Calculated properties

crystal & symmetry & functional & remark & energy of mixing from PdSe2 and PdS2 in the P-3m1 structure [meV/atom] \\
\hline
PdSeS & No. 156 & vdW-DF-C09 & doubtful: it includes the strain energy of another functional's geometry & 6.823 \\